DFT results

According to HSE06, ZrRuFeSn (F-43m) (+1.6% uniaxial strain along [110]) has a computed band-gap energy of 1.15 eV.